Calculated properties

Q: What does PBE give for a two-dimensional (2D) nanosheet of indium monosulfide (InS) (ε_yy = +1.5%, other strain components zero, y in-plane and ⊥ shortest lattice vector) (remark: doubtful)?
A: The hole mass (harmonic mean over directions) is 3.225 m_e.